Computed values

rhombohedral BaGe₂Ir (space group R3̄m, rhombohedral) / DFT-HSE06 / θD^el: 234.4 K
Sr2Au3Ga (space group Pmm2) / DFT-HSE06 / θD^el: 146.8 K
trigonal O₂SrZn (space group P3₁21, trigonal) / DFT-HSE06 / θD^el: 352.2 K
orthorhombic GeRu₃Si₃Zr₂ (space group Amm2, orthorhombic) / DFT-PBEsol / θD^el: 382.5 K